AlK₂F₆ (space group #164) by r²SCAN → total magnetic moment per atom 0.11 μB/atom
PbFe₂Se₄O₁₂ (space group #1) by r²SCAN+U → total magnetic moment per atom 0.00 μB/atom